{"formula": "TiNiP", "sg": "P-62m", "xc": "DFT (r2SCAN)", "net moment [μB per atom]": 0.15}
{"formula": "Li2GeO3", "sg": "P21/c", "case": "ion: Li, by: vacancy, directions: 1", "xc": "a learned potential (on structures that it relaxed and DFT didn't)", "migration barrier for Li by vacancies, by a learned potential [eV]": 0.36}